First-principles data

At the optB88-vdW level, C$_2$SiTi (P6$_3$mc) (remark: doubtful) shows an electron effective mass of 0.57 m_0.
According to PBE+D3(BJ), Cd$_2$HgMgTe$_4$ (Cm) (-1.2% uniaxial strain parallel to [001]) has an electron effective mass of 0.07 m_0.